{"formula": "amorphous ternary oxide containing gallium and zinc in a mole ratio of 5 to 1", "case": "O atom (bonded to 2 Ga and 1 Zn; 3.35 Å from the defect) at an O vacancy (charge +2; the missing O was bonded to 3 Ga; nearest metals Ga at 1.9 Å, Ga at 2.8 Å, Ga at 2.9 Å, Ga at 3.1 Å and Ga at 3.6 Å)", "xc": "LAK on r2SCAN geometries", "remark": "such values missed their lab check; a learned potential made the glass; includes a lasting rearrangement of the glass; the sign means little, as η is near 1", "¹⁷O quadrupolar coupling constant C_Q [MHz]": -5.48}
{"formula": "amorphous In-Zn oxide (In:Zn = 2:1)", "case": "O atom (bonded to 2 In and 2 Zn; 2.81 Å from the defect) at an O vacancy holding one H (charge -1; as H on metal; the missing O was bonded to 2 In and 2 Zn; nearest metals Zn at 2.1 Å, Zn at 2.2 Å, In at 2.5 Å, In at 2.5 Å and In at 3.2 Å)", "xc": "LAK on r2SCAN geometries", "remark": "such values missed their lab check; a learned potential made the glass; the structure isn't a minimum in HSE06; it may ionize in a larger cell; metals trap two of the electrons, and in HSE06 such forms are almost never as stable as charge +1; includes a lasting rearrangement of the glass", "¹⁷O quadrupolar coupling constant C_Q [MHz]": 1.42}
{"formula": "amorphous In-Ga oxide (In:Ga = 2:1)", "case": "O atom (bonded to 2 In and 2 Ga; 3.26 Å from the defect) at an O vacancy holding one H (charge -1; as H on metal; the missing O was bonded to 4 In; nearest metals In at 2.0 Å, In at 2.2 Å, In at 2.4 Å, In at 2.6 Å and Ga at 3.4 Å)", "xc": "LAK on r2SCAN geometries", "remark": "such values missed their lab check; a learned potential made the glass; it may ionize in a larger cell; metals trap two of the electrons, and in HSE06 such forms are almost never as stable as charge +1; includes a lasting rearrangement of the glass", "¹⁷O quadrupolar coupling constant C_Q [MHz]": -2.10}
{"formula": "amorphous ternary oxide containing indium and gallium in a mole ratio of 1 to 2", "case": "O atom (bonded to 1 In and 2 Ga; 2.84 Å from the defect) at an O vacancy (charge +2; the missing O was bonded to 2 In and 1 Ga; nearest metals Ga at 2.1 Å, In at 2.2 Å, In at 2.4 Å, Ga at 2.9 Å and Ga at 3.4 Å)", "xc": "r²SCAN", "remark": "such values missed their lab check; a learned potential made the glass", "¹⁷O quadrupolar coupling constant C_Q [MHz]": 4.69, "electric field gradient asymmetry parameter": 0.57}
{"formula": "amorphous ternary oxide containing indium and gallium in a mole ratio of 1 to 5", "case": "O atom (bonded to 3 Ga at 1.83 to 1.89 Å), defect-free, melt-quenched sample 4", "xc": "r2SCAN with semicore states", "remark": "such values missed their lab check; a learned potential made the glass", "¹⁷O quadrupolar coupling constant C_Q [MHz]": 6.50}
{"formula": "amorphous ternary oxide containing gallium and zinc in a mole ratio of 1 to 5", "case": "O atom (bonded to 4 Zn; 2.94 Å from the defect) at an O vacancy holding one H (charge +1; as H on metal; the missing O was bonded to 1 Ga and 3 Zn; nearest metals Zn at 1.7 Å, Zn at 2.1 Å, Zn at 2.2 Å, Ga at 3.0 Å and Zn at 3.4 Å)", "xc": "HSE06 on r2SCAN geometries", "remark": "such values missed their lab check; a learned potential made the glass", "¹⁷O quadrupolar coupling constant C_Q [MHz]": -0.73}
{"formula": "amorphous Ga-Zn oxide (Ga:Zn = 2:1)", "case": "O atom (bonded to 2 Ga and 1 Zn at 1.82 to 1.93 Å), defect-free, quenched sample 6", "xc": "LAK on r2SCAN geometries", "remark": "such values missed their lab check; a learned potential made the glass", "¹⁷O quadrupolar coupling constant C_Q [MHz]": 3.33}
{"formula": "amorphous Ga2O3", "case": "O atom (bonded to 3 Ga; 2.92 Å from the defect) at interstitial H (charge +1; as a hydroxyl; nearest metals Ga at 2.4 Å, Ga at 2.5 Å, Ga at 3.0 Å, Ga at 3.1 Å and Ga at 3.2 Å)", "xc": "r²SCAN", "remark": "such values missed their lab check; a learned potential made the glass", "¹⁷O quadrupolar coupling constant C_Q [MHz]": 4.33, "electric field gradient asymmetry parameter": 0.38}
{"formula": "amorphous mixed oxide of indium, gallium and zinc in the atomic proportions 2:3:1", "case": "O atom (bonded to 1 In and 2 Ga; 3.82 Å from the defect) at an O vacancy (charge +2; the missing O was bonded to 2 In, 1 Ga and 1 Zn; nearest metals In at 2.0 Å, Zn at 2.0 Å, In at 2.4 Å, Ga at 2.6 Å and Ga at 3.6 Å)", "xc": "r²SCAN", "remark": "such values missed their lab check; a learned potential made the glass", "¹⁷O quadrupolar coupling constant C_Q [MHz]": 5.07, "electric field gradient asymmetry parameter": 0.28}
{"formula": "amorphous In-Zn oxide (In:Zn = 5:1)", "case": "O atom (bonded to 2 In and 2 Zn; 3.10 Å from the defect) at an O vacancy holding two H (charge 0; as two H on metals; the missing O was bonded to 2 In and 1 Zn; nearest metals Zn at 2.0 Å, In at 2.2 Å, In at 2.5 Å, Zn at 2.7 Å and In at 3.5 Å)", "xc": "LAK on r2SCAN geometries", "remark": "such values missed their lab check; a learned potential made the glass; includes a lasting rearrangement of the glass", "¹⁷O quadrupolar coupling constant C_Q [MHz]": -3.50}
{"formula": "amorphous mixed oxide of indium, gallium and zinc in the atomic proportions 5:1:6", "case": "O atom (bonded to 3 In and 1 Zn; 3.60 Å from the defect) at an O vacancy holding one H (charge +1; as H on metal; the missing O was bonded to 2 In and 2 Zn; nearest metals In at 1.8 Å, In at 2.1 Å, Zn at 2.4 Å, Zn at 2.7 Å and Zn at 2.9 Å)", "xc": "r²SCAN", "remark": "such values missed their lab check; a learned potential made the glass; includes a lasting rearrangement of the glass", "¹⁷O quadrupolar coupling constant C_Q [MHz]": -1.97, "electric field gradient asymmetry parameter": 0.74}
{"formula": "amorphous ternary oxide containing gallium and zinc in a mole ratio of 1 to 1", "case": "O atom (bonded to 1 Ga and 2 Zn; 3.64 Å from the defect) at an O vacancy (charge +2; the missing O was bonded to 3 Ga; nearest metals Ga at 1.8 Å, Ga at 2.2 Å, Ga at 2.5 Å, Zn at 2.9 Å and Zn at 3.8 Å)", "xc": "LAK on r2SCAN geometries", "remark": "such values missed their lab check; a learned potential made the glass; includes a lasting rearrangement of the glass", "¹⁷O quadrupolar coupling constant C_Q [MHz]": 5.25}
{"formula": "amorphous mixed oxide of indium, gallium and zinc in the atomic proportions 2:1:3", "case": "O atom (bonded to 2 In, 1 Ga and 1 Zn; 3.36 Å from the defect) at an O vacancy (charge 0; the missing O was bonded to 2 In and 1 Zn; nearest metals In at 2.0 Å, Zn at 2.3 Å, In at 2.6 Å, Zn at 2.6 Å and In at 3.0 Å)", "xc": "HSE06 on r2SCAN geometries", "remark": "such values missed their lab check; a learned potential made the glass; it may ionize in a larger cell", "¹⁷O quadrupolar coupling constant C_Q [MHz]": -2.81}
{"formula": "amorphous mixed oxide of indium, gallium and zinc in the atomic proportions 3:2:1", "case": "O atom (bonded to 1 Ga and 2 Zn; 3.37 Å from the defect) at an O vacancy (charge +2; the missing O was bonded to 2 In, 1 Ga and 1 Zn; nearest metals In at 2.4 Å, In at 2.5 Å, Ga at 2.6 Å, Zn at 2.9 Å and Zn at 3.0 Å)", "xc": "r²SCAN", "remark": "such values missed their lab check; a learned potential made the glass", "¹⁷O quadrupolar coupling constant C_Q [MHz]": 5.13, "electric field gradient asymmetry parameter": 0.50}
{"formula": "amorphous ternary oxide containing indium and gallium in a mole ratio of 1 to 1", "case": "O atom (bonded to 2 In and 1 Ga at 1.81 to 2.17 Å) (the higher in coupling of 2 such), defect-free, melt-quenched sample 7", "xc": "LAK on r2SCAN geometries", "remark": "such values missed their lab check; a learned potential made the glass", "¹⁷O quadrupolar coupling constant C_Q [MHz]": 5.02}
{"formula": "amorphous In-Ga-Zn oxide (In:Ga:Zn = 2:1:2)", "case": "O atom (bonded to 2 In and 1 Ga at 1.84 to 2.17 Å), defect-free, quenched sample 5", "xc": "r2SCAN with semicore states", "remark": "such values missed their lab check; a learned potential made the glass", "¹⁷O quadrupolar coupling constant C_Q [MHz]": 5.58}